DFT results

DFT-PBEsol gives V2GaC (space group R-3m) a C13 of 110.8 GPa, a C33 of 319.7 GPa, a C44 of 72.15 GPa, a direction-averaged Drude plasma frequency of 4.052 eV, an ab-plane unscreened plasma frequency of 4.010 eV and an intraband plasma frequency ωp (E ∥ c) of 4.135 eV.

DFT-PBEsol gives HfPb2 (space group P4/nmm) a lowest zone-center optical phonon frequency (negative if imaginary) of 23.42 1/cm.

OFR2 predicts that S7SeTa2W2 (space group P3m1) has a D(E) averaged from about 0.4 eV below to about 0.4 eV above EF of 0.438 states/eV per atom.

DFT-PBEsol gives SiZn4 (space group I4/m) a mass density of 6.688 g/cm³, an avg. NN distance rNN of 2.718 Å, a lattice parameter a of 6.127 Å, a c-axis length of 3.831 Å and an average nearest-neighbor distance at the 12-coordinate Zn site of 2.729 Å.

rVV10 gives Cd2SnPbGe2P2As2 (space group P1) (+1.6% biaxial strain in the (100) plane, other dimensions held) a D(E) averaged from about 0.2 eV below to about 0.2 eV above EF of 0.134 states/eV per atom.

DFT-PBEsol gives InMgPt2 (space group I4/mmm) (+3% biaxial strain in the (001) plane) a cell volume per atom of 16.6 A^3/atom.

PET-OMat-S (machine-learned potential) predicts that Al2In3P4Sb (space group Imm2) has an incompressibility of 60 GPa.

DFT-PBEsol predicts that AlBiO2S (space group P4mm) has a C13 of 71.03 GPa, a C33 of 135.7 GPa, a C44 of 38.43 GPa, a Hill-averaged Poisson ratio of 0.297, a polycrystalline longitudinal sound velocity of 5.367 km/s and a transverse wave speed cT in a polycrystalline solid of 2.884 km/s.